Computed values

formula  symmetry  case  method  result  experiment
ZnO  P3m1  -2.4% uniaxial strain along [11-20]  hybrid DFT (HSE06)  strong-absorption onset (α = 10 μm⁻¹) 3.186 eV; reflectivity R(λ = 589 nm) 11.88 %; real refractive index (589 nm) 2.052; imaginary part of the refractive index at 589 nm 0.000; real refractive index (193 nm) 1.889; imaginary part of the refractive index at 193 nm 0.331  unstrained ZnO (phase not stated): refractive index 1.99 (powder, pigment, direction-averaged)
tetragonal Ni2 Pd1 Pt2 Ru1  No. 123  -  hybrid DFT (HSE06)  DOS within ~0.4 eV of EF 0.490 states/eV per atom; spin polarization around the Fermi energy -12.56 %; maximum local spin moment 1.267 Bohr magnetons  -